Simulation summary

At the PBE0-D3(BJ) level, gaseous BCl2(dmae) (dmae: 2-dimethylaminoethoxo) shows a closest B-Cl separation between the central atom and its ligands of 1.823 Å, an upper end of the range of central B to ligand Cl distances of 1.870 Å, a B-O bond length (central atom to ligand) of 1.409 Å, a B-N bond length (central atom to ligand) of 1.662 Å, an IAO charge on the central B of 0.30 e and a Bader partial charge on the B centre of 2.16 e.